Simulation summary

When P at the Σ17 (530)[001] symmetrical tilt grain boundary in body-centred cubic Mo (solute on the Mo site 2.6 Å away from the interface plane, boundary area of 0.87 nm² per solute atom) is calculated with r2SCAN (remark: this method missed its lab check), the energy of the segregated solute minus that of the solute on a substitutional site in bulk Mo is -1.07 eV.

We ran r2SCAN on titanium at the coincidence-lattice interface between the (001) faces of Mo and TiN (solute occupying an Mo site 1.8 Å from the interface plane, one per 0.79 nm², surface cells matched 8:9, rotated by 45°, TiN strained -0.7% and -0.7%) (remark: not checked against measurements; an idealized interface, with no sites tried inside the TiN) and found that its energy of the segregated solute minus that of the solute on a substitutional site in bulk Mo is 0.45 eV.

When the Cu atom at the Mo/Ta coincidence interface with Mo(110) ∥ bcc Ta(110) (0.63 nm² of interface per solute atom, supercell with 9:8 surface cells, rotation angle 19.5°, in-plane strains in Ta of 1.1% and 1.1%) is calculated with RPBE (remark: not checked against measurements; an idealized interface, with no sites tried inside the Ta; an atom of the conductor has entered the other material), the E$_{seg}$,min (from a bulk Mo substitutional site, negative if bound) is -0.71 eV.

We ran r2SCAN on Al at the Mo(110)/β-Si$_{3}$N$_{4}$(0001) coincidence interface (solute occupying an Mo site 1.1 Å from the interface plane, one per 1.05 nm², surface cells matched 15:2, rotated by 19.5°, Si$_{3}$N$_{4}$ strained 3.6% and 1.5%) (remark: not checked against measurements; an idealized interface, with no sites tried inside the Si3N4) and found that its energy of the segregated solute minus that of the solute on a substitutional site in bulk Mo is -0.19 eV.